Task: estimate the r2SCAN meta-GGA result for Ba₃SrMg₂Si₄O₁₄ (space group Cm).
Answer: electronic permittivity 2.80, ionic permittivity 5.05, refractive index 1.67, birefringence 0.028, reflectance below the gap 0.063 and electronic polarisability 31.9 Å³ per formula unit

Q: What does r2SCAN+rVV10 give for Cd2P2Se6 (space group R-3) (at 300 K)?
A: The frequency below which heat is carried (50%) is 31 cm-1 and the frequency below which heat is carried (90%) is 80 cm-1.

Q: What does r2SCAN meta-GGA give for Cu₂Ga₂Se₃S (space group C2) (remark: without LO-TO splitting)?
A: The top optical phonon is 328 cm⁻¹.

Q: What does r2SCAN+U give for Cu₂AlCrO₄ (space group P3̄m1)?
A: The rms displacement at 298 K (O, c) is 0.060 Å and the rms displacement at 298 K (O, perpendicular to c) is 0.068 Å.